Computed values

crystal & system & theory & remark & result \\
\hline
beta-Si$_3$N$_4$ & N vacancy defect neighboring a P substitutional on Si (VN–PSi), 3-coordinate N site, mean N–Si bond length 1.74 Å, spin-only moments 0 μB (charge 0) and 1 μB (charge -1) & HSE & one charge is never the lowest (negative U); such barriers missed their lab check, and real ones can be far lower & non-radiative electron-capture barrier by Marcus theory, starting from charge state 0 0.05 eV; Marcus barrier for valence-band hole capture by the -1 charge state 2.47 eV \\
monoclinic Ga$_2$O$_3$ & O self-interstitial neighboring a Zr substitutional on Ga (O$_\text{i}$–Zr$_\text{Ga}$), minimum-energy configuration at every charge state & DD-r2SCAN & not checked against measurements & defect relaxation volume in charge state +1 at E$_F$ = E$_{VBM}$ 15.2 Å3; relaxation volume in charge state +1 with the Fermi level at the conduction band minimum 22.4 Å3; dE_f/dε_∥ ((001) biaxial strain, tension positive, charge state +1, E$_F$ = E$_{VBM}$) -231 meV/%; formation energy strain slope, uniaxial tension ∥ [100], q = +1, E$_F$ − E$_{VBM}$ = 0 -30 meV/% \\
clean Si0.25Ge0.75(001)-2×1 & band of the scissor of BH2 bonded to Si (one mode per cell) at the reacting site after the step BH3(g) → BH2* + H* (at the two atoms of one dimer (bare Si and bare Si)), 2.5 nm² cell & rev-vdW-DF2 & not checked against measurements; the product may have lower forms & IR intensity per cell from the dynamic dipole normal to the surface 12 km/mol \\
wet-etch reaction in which NH$_3$ in water breaks the Si-Si bond of silicon modeled as a Si(SiH$_3$)$_2$(OH)-SiH$_3$ cluster & explicit solvation by 3 further H2O, 1 mol dm⁻³ etchant, by an associative mechanism & PBE0-D3(BJ)/SMD//B3LYP-D4 & this method missed its lab check; rough, as its top isn't a saddle & effective activation Gibbs energy at 25 °C (maximum rise above the lowest preceding minimum, reactants included) 117.1 kJ mol⁻¹; log10 of the pseudo-first-order Eyring rate constant per bond in s⁻¹ at 25 °C and 1 mol/L etchant -7.7 \\
protonolysis reaction TaBr$_4$Cl(g) + HCl(g) → TaBr$_3$Cl$_2$(g) + HBr(g) & - & transition-state theory with Eckart tunneling on r2SCAN-D4//ωB97X-D3(BJ) & the same calculation in ωB97M-V missed its lab check on rates & base-10 logarithm of the limiting high-pressure rate constant k$_∞$ in cm³ molecule⁻¹ s⁻¹ at 100 °C -14.1; base-10 logarithm of the limiting high-pressure rate constant k$_∞$ in cm³ molecule⁻¹ s⁻¹ at 200 °C -13.9; base-10 logarithm of the limiting high-pressure rate constant k$_∞$ in cm³ molecule⁻¹ s⁻¹ at 300 °C -13.7; base-10 logarithm of the limiting high-pressure rate constant k$_∞$ in cm³ molecule⁻¹ s⁻¹ at 400 °C -13.5 \\
fluorinated (10-10)-oriented wurtzite ZnO, fluorine areal density 11.9×10¹⁴ cm⁻² & ligand transfer F* + Ga(NMe2)3 → NMe2* + GaF(NMe2)2, which hands NMe2 to a top Zn atom (originally bonded to 4 F and 1 O), cell area 1.34 nm² & transition-state theory on HSE06-D3(BJ)//r2SCAN+rVV10 & r2SCAN+rVV10 missed its lab check on barriers; a higher saddle may lie on the way; its electronic state is in doubt; the path was followed in a higher electronic state; the surface is metastable, as it has a lower form & log10 of the first-order rate constant in s⁻¹ for reaction of the adsorbed reactant at 150 °C -7.2; log10 of the first-order rate constant in s⁻¹ for reaction of the adsorbed reactant at 250 °C -3.3; log10 of the first-order rate constant in s⁻¹ for reaction of the adsorbed reactant at 350 °C -0.6 \\
tetragonal GeO$_2$ & Si substitutional on Ge neighboring an As substitutional on Ge (SiGe–AsGe), charge 0, spin 1/2, about C2v symmetry, nucleus: Ge with 6 O at 1.87 to 1.92 Å, 2.93 Å from the atom with the most spin & HSE & this charge is never the stable one & N↑ − N↓ in the atom's Voronoi cell 0.007 electrons; spin-up minus spin-down s occupation in the atom's PAW sphere 0.006 electrons; p-projected spin magnetization within the atom's PAW sphere -0.001 electrons; d contribution to the site's PAW-sphere spin magnetisation 0.002 electrons \\
Si(100)-(2×1), with one H on each dimer atom & reaction Si-H* + SiH2(NMe2)2 → Si-SiH2(NMe2)* + HNMe2 (ligand exchange on a hydrogen-ended surface), 1.18 nm² cell & rev-vdW-DF2//r2SCAN+rVV10 & not checked against measurements; the by-product is still bonded & relative energy of the adsorbed product state before desorption (separated reactants = 0) 0.32 eV \\